Calculated properties

r2SCAN run on Cu12Zn3Ge (P4/mmm) finished: volume = 12 Å³/atom